{"compound": "wurtzite beryllium monoxide", "space_group": "No. 186", "system": "B_{Be}–F_{O} center, charge +1, Cs symmetry, atom: the defect's B, with 3 O as neighbours", "method": "HSE06 at r2SCAN's lattice", "largest wavenumber from the one-atom partial Hessian (rest of the lattice frozen) [cm⁻¹]": 801}
{"compound": "bixbyite diindium trioxide", "space_group": "No. 206", "system": "N_{O}–Sn_{In} center, charge +1, C1 symmetry, atom: the defect's N, with 1 Sn and 3 In as neighbours", "method": "r2SCAN", "largest wavenumber from the one-atom partial Hessian (rest of the lattice frozen) [cm⁻¹]": 604, "middle principal Einstein frequency of the atom with the rest of the lattice held fixed [cm⁻¹]": 464, "ν̃_E (softest axis, all other atoms fixed) [cm⁻¹]": 353}
{"compound": "cubic yttrium sesquioxide", "system": "F_{O}–Si_{Y} center, charge -2, C1 symmetry, atom: the defect's F, with 3 Y and 3 O as neighbours", "method": "r2SCAN", "remark": "the structure may be metastable in r2SCAN", "largest wavenumber from the one-atom partial Hessian (rest of the lattice frozen) [cm⁻¹]": 471, "middle principal Einstein frequency of the atom with the rest of the lattice held fixed [cm⁻¹]": 242, "ν̃_E (softest axis, all other atoms fixed) [cm⁻¹]": 220}
{"compound": "ZnTe", "space_group": "F-43m", "system": "Cl on Te's site, charge +1, C3v symmetry, atom: the defect's Cl, with 3 Zn as neighbours", "method": "HSE06 at r2SCAN's lattice", "largest wavenumber from the one-atom partial Hessian (rest of the 64-site supercell frozen, one k-point) [cm⁻¹]": 129}
{"compound": "aluminium arsenide", "system": "C_{As}–O_{As} center, charge 0, Cs symmetry, atom: the defect's C, with 4 Al as neighbours", "method": "r2SCAN", "remark": "further local modes may be missing", "largest wavenumber from the one-atom partial Hessian (rest of the lattice frozen) [cm⁻¹]": 632, "middle principal Einstein frequency of the atom with the rest of the lattice held fixed [cm⁻¹]": 558, "ν̃_E (softest axis, all other atoms fixed) [cm⁻¹]": 528}
{"compound": "gallium monoarsenide", "system": "Be_{Ga}–N_{As} center, charge -1, C3v symmetry, atom: the defect's N, with 1 Be and 3 Ga as neighbours", "method": "r2SCAN", "largest wavenumber from the one-atom partial Hessian (rest of the lattice frozen) [cm⁻¹]": 464, "middle principal Einstein frequency of the atom with the rest of the lattice held fixed [cm⁻¹]": 440, "ν̃_E (softest axis, all other atoms fixed) [cm⁻¹]": 440}
{"compound": "4H-carborundum", "space_group": "No. 186", "system": "S_{C}–V_{C} center, 4H polytype, charge 0, C1 symmetry, atom: the defect's S, with 4 Si as neighbours", "method": "r2SCAN", "remark": "the structure may be metastable in r2SCAN", "largest wavenumber from the one-atom partial Hessian (rest of the lattice frozen) [cm⁻¹]": 421, "middle principal Einstein frequency of the atom with the rest of the lattice held fixed [cm⁻¹]": 407, "ν̃_E (softest axis, all other atoms fixed) [cm⁻¹]": 319}
{"compound": "cadmium(II) telluride", "system": "Ag_{Cd}–Na_{Cd} center, charge 0, Cs symmetry, atom: the defect's Na, with 6 Te, 1 Ag and 2 Cd as neighbours", "method": "r2SCAN", "largest wavenumber from the one-atom partial Hessian (rest of the lattice frozen) [cm⁻¹]": 146, "middle principal Einstein frequency of the atom with the rest of the lattice held fixed [cm⁻¹]": 140, "ν̃_E (softest axis, all other atoms fixed) [cm⁻¹]": 135}
{"compound": "hexagonal La2O3", "space_group": "P-3m1", "system": "Si on La's site next to a vacancy of O, charge +3, at a 4-fold site of O, 6-fold site of O and a 4-fold site of O, C1 symmetry, atom: the defect's Si, with 4 O as neighbours", "method": "r2SCAN", "largest wavenumber from the one-atom partial Hessian (rest of the lattice frozen) [cm⁻¹]": 637, "middle principal Einstein frequency of the atom with the rest of the lattice held fixed [cm⁻¹]": 617, "ν̃_E (softest axis, all other atoms fixed) [cm⁻¹]": 573}
{"compound": "α-Al2O3", "space_group": "R-3c", "system": "P on O's site, charge +1, C1 symmetry, atom: the defect's P, with 1 O and 3 Al as neighbours", "method": "RPBE at r2SCAN's lattice", "largest wavenumber from the one-atom partial Hessian (rest of the lattice frozen) [cm⁻¹]": 594}
{"compound": "HfZrO4", "space_group": "Pc", "system": "Al on Hf's site next to C on O's site, polar orthorhombic phase, Hf and Zr in alternate (001) planes, charge +3, at a 3-fold site of O, C1 symmetry, atom: the defect's C, with 2 O and 1 Al as neighbours", "method": "r2SCAN", "largest wavenumber from the one-atom partial Hessian (rest of the lattice frozen) [cm⁻¹]": 1137, "middle principal Einstein frequency of the atom with the rest of the lattice held fixed [cm⁻¹]": 1063, "ν̃_E (softest axis, all other atoms fixed) [cm⁻¹]": 517}
{"compound": "diamond (carbon)", "system": "Ge_{C}–O_{C} center, charge -2, Cs symmetry, atom: the defect's O, with 1 C and 1 Ge as neighbours", "method": "r2SCAN", "largest wavenumber from the one-atom partial Hessian (rest of the lattice frozen) [cm⁻¹]": 1335, "middle principal Einstein frequency of the atom with the rest of the lattice held fixed [cm⁻¹]": 697, "ν̃_E (softest axis, all other atoms fixed) [cm⁻¹]": 324}
{"compound": "2H-WSe2", "space_group": "P63/mmc", "system": "O on Se's site next to Ta on W's site, 2H polytype, at the measured lattice, charge -1, Cs symmetry, atom: the defect's O, with 2 W and 1 Ta as neighbours", "method": "r2SCAN", "largest wavenumber from the one-atom partial Hessian (rest of the lattice frozen) [cm⁻¹]": 507, "middle principal Einstein frequency of the atom with the rest of the lattice held fixed [cm⁻¹]": 479, "ν̃_E (softest axis, all other atoms fixed) [cm⁻¹]": 476}
{"compound": "aluminium nitride", "system": "B_{Al}–N_{i} center, charge +1, Cs symmetry, atom: the defect's B, with 4 N as neighbours", "method": "r2SCAN", "remark": "the ground state's spin is unsure", "largest wavenumber from the one-atom partial Hessian (rest of the lattice frozen) [cm⁻¹]": 704, "middle principal Einstein frequency of the atom with the rest of the lattice held fixed [cm⁻¹]": 671, "ν̃_E (softest axis, all other atoms fixed) [cm⁻¹]": 654}